First-principles data

## an O vacancy with added H and F near the interface of amorphous SiO2 on amorphous InGaZnO4, 1.2 Å into the amorphous InGaZnO4 from interface 2
r²SCAN results
remark: one site in one model; includes a wider rearrangement of the stack; a lower structure may be missing; not checked against measurements
ΔE_pass vs. gas-phase H2 and F2 molecules, negative if exothermic, E_F at the mid-gap of a-InGaZnO4: -5.37 eV
ΔE_r of passivation by HF incorporation (ΔE_r < 0 exothermic), E_F = midgap of a-InGaZnO4: -2.55 eV

## O vacancy with added H and F near the interface of orthorhombic Hf0.5Zr0.5O2(100) on amorphous SiO2, in orthorhombic Hf0.5Zr0.5O2, 0.3 Å from interface 1
HISS results
remark: one site in one model; not checked against measurements
passivation reaction energy (negative if exothermic) exchanging atoms with H2 molecules and F2 molecules (Fermi level at mid-gap of orthorhombic Hf0.5Zr0.5O2): -4.37 eV
passivation reaction energy (negative if exothermic) from HF (Fermi level at mid-gap of orthorhombic Hf0.5Zr0.5O2): -1.33 eV